At the r2SCAN meta-GGA level, LiCeF5 (space group I4_1/a) shows a C11 of 79.2 GPa, a C12 of 52.5 GPa, a C13 of 38.7 GPa, a C33 of 92.7 GPa, a C44 of 45.6 GPa and a C66 of 54.4 GPa.

At the r2SCAN+rVV10 level, C12H8F12I2N2 (space group P-1) shows a C11 of 21.0 GPa, a C12 of 8.8 GPa, a C13 of 7.9 GPa, a C22 of 18.5 GPa, a C23 of 16.4 GPa and a C33 of 18.8 GPa.

According to r2SCAN meta-GGA, beta-oxovanadium(V) phosphate has a C11 of 59.1 GPa, a C12 of 35.5 GPa, a C13 of 20.6 GPa, a C22 of 251 GPa, a C23 of 32.7 GPa and a C33 of 60.6 GPa.

At the r2SCAN meta-GGA level, Zr4AgSi4 (space group C2/m) shows a C46 of 7.9 GPa.

At the r2SCAN meta-GGA level, Y3CuAl3Sn2 (space group P-62m) shows a C11 of 121 GPa, a C12 of 53.8 GPa, a C13 of 51.6 GPa, a C33 of 149 GPa and a C44 of 67.2 GPa.

According to r2SCAN+rVV10, AgSbSe2 (silver antimony diselenide) (space group C2/c) has a C44 of 2.8 GPa, a C55 of 18.1 GPa, a C66 of 27.3 GPa, a C15 of -12.1 GPa, a C25 of -12.4 GPa and a C35 of 0.0 GPa.

At the r2SCAN meta-GGA level, Y3RuAl3Ge2 (space group P-62m) shows a C11 of 164 GPa, a C12 of 40.0 GPa, a C13 of 69.8 GPa, a C33 of 199 GPa and a C44 of 95.1 GPa.

According to r2SCAN+U, FeScIn2O6 (space group R3) has a C15 of 5.2 GPa.

At the r2SCAN meta-GGA level, LaRhPdGa2 (space group P4/nmm) shows a C11 of 168 GPa, a C12 of 91.1 GPa, a C13 of 92.5 GPa, a C33 of 156 GPa, a C44 of 34.1 GPa and a C66 of 33.6 GPa.

At the r2SCAN+U level, Ag2CrF6 (space group P-1) shows a C45 of -0.1 GPa, a C46 of -1.2 GPa and a C56 of -3.5 GPa.

At the r2SCAN meta-GGA level, Hf4ZrRh5 (space group P4/mmm) (remark: elastically unstable) shows a C11 of 180 GPa, a C12 of 194 GPa, a C13 of 153 GPa, a C33 of 240 GPa, a C44 of 40.4 GPa and a C66 of 54.3 GPa.

According to r2SCAN meta-GGA, YAgZn4 (space group P6/mmm) has a C11 of 159 GPa, a C12 of 57.8 GPa, a C13 of 62.3 GPa, a C33 of 97.7 GPa and a C44 of 33.3 GPa.